Computed values

At the BEEF-vdW level, Tl5Cl2Br3 (C2/m) (remark: doubtful) shows a directionally averaged hole effective mass (harmonic mean) of 0.590 m₀.
At the LDA level, monoclinic Ca3PbTe2Br4 (Pm) shows a directionally averaged hole effective mass (harmonic mean) of 0.691 m₀.
At the TASK level, triclinic Ba2B2S5 (P1) shows a directionally averaged hole effective mass (harmonic mean) of 1.288 m₀.
According to r²SCAN, monoclinic Mg2Si2P3As (C2) has a directionally averaged hole effective mass (harmonic mean) of 0.343 m₀.
At the GGA-PBEsol level, Cd3Al2Te6 (R3) shows a directionally averaged hole effective mass (harmonic mean) of 0.384 m₀, a shear modulus (VRH average) of 13.04 GPa, a Hill Young's modulus E_H of 33.90 GPa, a second-order elastic constant C11 of 40.32 GPa and a second-order elastic constant C12 of 18.43 GPa.
At the r²SCAN level, rhombohedral SnGeSeTe (R3m) shows a directionally averaged hole effective mass (harmonic mean) of 0.189 m₀.
At the r²SCAN level, GaAlSSe2 (Cc) shows a directionally averaged hole effective mass (harmonic mean) of 0.626 m₀.
At the optB86b-vdW level, RbAcS2 (P63/mmc) shows a directionally averaged hole effective mass (harmonic mean) of 2.360 m₀.
According to HSE06, AgCuIn2SeSTe2 (P1) has a directionally averaged hole effective mass (harmonic mean) of 0.228 m₀ and an excess enthalpy over a mechanical mixture of C2 AgCuIn2Se2Te2 and C2 AgCuIn2S2Te2 of -0.851 meV per atom.
According to GGA-PBEsol, cubic Cs3SeO4F (P-43m) (remark: doubtful) has a directionally averaged hole effective mass (harmonic mean) of 2.428 m₀.
According to r²SCAN+D3(BJ), Mg2V2IBr7 (Cm) (remark: not the ground state) has a directionally averaged hole effective mass (harmonic mean) of 2.662 m₀, a frequency of the highest optical mode at Γ in the computed cell of 281.4 1/cm, a maximum atom-resolved spin moment of 2.699 μB and an excess enthalpy over a mechanical mixture of P2/m MgVI4 and P2/m MgVBr4 of 5.696 meV per atom.
According to AM05, Ba2Ca2P2O (I4/mmm) has a directionally averaged hole effective mass (harmonic mean) of 0.251 m₀.
According to r²SCAN, Mg2PbSiAs4 (I-4) has a directionally averaged hole effective mass (harmonic mean) of 0.216 m₀.
At the r²SCAN level, Sr2PI (P-3m1) shows a directionally averaged hole effective mass (harmonic mean) of 1.172 m₀.
According to HLE16, BaB2GeO6 (R-3) (remark: doubtful) has a directionally averaged hole effective mass (harmonic mean) of 3.437 m₀.
According to r²SCAN+rVV10, tetragonal PbZn4SSe4 (I-4m2) has a directionally averaged hole effective mass (harmonic mean) of 0.779 m₀.
At the r²SCAN level, tetragonal KAgAlGaS4 (I-4) shows a directionally averaged hole effective mass (harmonic mean) of 1.965 m₀, a frequency of the highest optical mode at Γ in the computed cell of 442.0 1/cm and an excess enthalpy over a mechanical mixture of I-42m KAgGa2S4 and I-42m KAgAl2S4 of 0.883 meV per atom.
At the r²SCAN level, rhombohedral CsAlC2O6 (R-3) (remark: doubtful) shows a directionally averaged hole effective mass (harmonic mean) of 4.226 m₀.
According to r²SCAN+D4, monoclinic Ca4O3F2 (C2/m) (remark: doubtful) has a directionally averaged hole effective mass (harmonic mean) of 1.704 m₀.
According to TASK, tetragonal Cu2InAlTe4 (I-42m) has a directionally averaged hole effective mass (harmonic mean) of 0.271 m₀.
At the r²SCAN level, orthorhombic Rb2GeClBr3 (Immm) shows a directionally averaged hole effective mass (harmonic mean) of 0.170 m₀.
At the r²SCAN+rVV10 level, MoTlOCl4 (C2) shows a directionally averaged hole effective mass (harmonic mean) of 1.087 m₀ and a maximum atom-resolved spin moment of 0.466 μB.
According to r²SCAN, tetragonal Cs2Cd2F4BrCl (I4mm) (remark: doubtful) has a directionally averaged hole effective mass (harmonic mean) of 3.315 m₀.
At the EV93 level, monoclinic Cs2Rb2HFBr2 (P2/m) (remark: doubtful) shows a directionally averaged hole effective mass (harmonic mean) of 2.753 m₀.
At the LDA level, tetragonal Cs2SbOF5 (I4mm) (remark: doubtful) shows a directionally averaged hole effective mass (harmonic mean) of 2.556 m₀.
At the LDA level, hexagonal RbCsIn2Se4 (P-6m2) shows a directionally averaged hole effective mass (harmonic mean) of 0.621 m₀.
According to LDA, InGa2Te2Se (Cm) has a directionally averaged hole effective mass (harmonic mean) of 0.515 m₀.
According to r²SCAN, monoclinic BaGaTaO5 (C2/c) has a directionally averaged hole effective mass (harmonic mean) of 2.792 m₀.
According to rMS-RPBEl, monoclinic LiAlSe2O8 (C2/m) (remark: doubtful: it relaxed to a cell whose proportions differ from the given one's by over 8%) has a directionally averaged hole effective mass (harmonic mean) of 2.332 m₀.
At the r²SCAN level, orthorhombic MgGaPO (Pca2_1) shows a directionally averaged hole effective mass (harmonic mean) of 2.401 m₀.
According to r²SCAN+D3(BJ)-ATM, InGa3BAs5 (Cm) has a directionally averaged hole effective mass (harmonic mean) of 0.119 m₀ and an excess enthalpy over a mechanical mixture of Imm2 InGa4As5 and Imm2 InB4As5 of 49.92 meV per atom.
According to mBJ, monoclinic InGeS3 (C2/m) (remark: doubtful) has a directionally averaged hole effective mass (harmonic mean) of 1.179 m₀.